Computed values

LDA predicts that Si substituting for N (next to 3 Al and 3 Y) in YInAlN3 [P3m1] (1 in 12) (remark: doubtful: it includes the strain energy of another functional's geometry) has a substitutional energy of 5.82 eV.